First-principles data

formula & symmetry & method & result \\
\hline
Sr2Co(SeO3)3 & P-1 & hybrid DFT (HSE06) & calculated minimum direct band gap 4.63 eV \\
Gd2YMg3RhIr2 & Amm2 & DFT (r2SCAN) & density of states at the Fermi level with spin-orbit coupling 0.48 per eV per atom \\